Calculations on VTa$_2$O$_6$ (C2/m) with CHGNet 0.3.0 (machine-learned potential) yield a lowest Γ-point phonon frequency excluding acoustic modes (imaginary reported as negative) of 82.75 1/cm. With HISS, we obtain for La$_5$NS$_4$(11-20) (R-3m) (t$_{film}$ = 7.9 Å) an E$_{vac}$ − E$_F$ of 2.07 eV. Calculations on Sn$_3$PtRu$_2$Mg$_3$(10-10) (P-62m) (t$_{film}$ = 19.4 Å) with DFT (PBEsol) yield an E$_{vac}$ − E$_F$ of 4.16 eV. Calculations on Vac$_\text{Cs}$[0] (site 1 of 2) in FeCsF$_4$ (P4/nmm) (24-atom host supercell) with PBEsol+SOC (remark: not the ground state; doubtful: the moment doesn't fit the electron count, so bands are partly filled on this k-mesh) yield a net spin magnetic moment per cell of 18.76 μB, a largest on-site spin moment of 3.919 μB and a maximum magnitude of the site-projected orbital moment of 0.020 μB. With r2SCAN meta-GGA, we obtain for the (101) surface of Ca2Ag (I4/mcm) (12.2 Å film) a surface energy per unit area of 0.58 J/m². With HSE06 hybrid DFT, we obtain for Vac$_\text{Ga}$[0] (next to 6 Mg and 3 Sc) in GaScMg (P31m) (27-atom host supercell) a mean density of states in a window of roughly ±0.4 eV centred on E$_F$ of 0.326 states/eV per atom. With r2SCAN+D4, we obtain for AlGaBaTe$_4$(100) (P4/nbm) (t$_{film}$ = 12.6 Å) a conduction band minimum below the vacuum level of 3.92 eV. Calculations on Sn$_2$Rh(311) (Fm-3m) (t$_{film}$ = 11.4 Å) with r2SCAN meta-GGA yield an E$_{vac}$ − E$_F$ of 4.63 eV. Calculations on tetragonal CdAg$_2$I$_4$ (I-42m) with HSE06 hybrid DFT yield an atomic volume of 40.0 Å³ per atom. With HISS, we obtain for Zn$_4$MgO$_5$(010) (Immm) (t$_{film}$ = 6.4 Å) a theoretical bandgap energy of 3.65 eV. In the lab, Zn0.8Mg0.2O (alloy, wurtzite, P63mc) shows an optical gap of 3.75 eV (film, 300 K, nominal composition, Mg fraction 0.1725 by EDX, Tauc plot of absorption). Calculations on Vac$_\text{H}$[0] in AlIrCeH$_2$ (P6$_3$/mmc) (30-atom host supercell) with DFT (PBEsol) yield an average outward breathing displacement of the defect's nearest neighbours of -0.059 Å and a maximum host-atom displacement of 0.059 Å. With r2SCAN meta-GGA, we obtain for Sn$_2$In$_6$Mg (P-3m1) a formation enthalpy of 0.03 eV/atom. Calculations on NiPO₄ (nickel(III) phosphate) (I4₁md) with DFT (PBEsol) yield a net magnetization of 0.17 μB per atom. With HSE12, we obtain for a two-dimensional (2D) nanosheet of SnTaS$_4$ (C2/m) (5-layer) (remark: doubtful) an E$_{vac}$ − E$_F$ of 5.76 eV. With r2SCAN meta-GGA, we obtain for Ca$_4$N$_2$BrI (R-3m) an effective mass of electrons of 0.57 m_0. With BLYP, we obtain for the (100) surface of SrMnIrP2 (I-4m2) (7.9 Å film) a net magnetization of 0.44 μB per atom.